DFT results

orthorhombic NiRhO4 in #65 by r²SCAN+U -> position of the reflectivity dip 440 nm, reflectivity at the dip 25 %
orthorhombic NiZn2 in #62 by r²SCAN -> position of the reflectivity dip 450 nm, reflectivity at the dip 44 %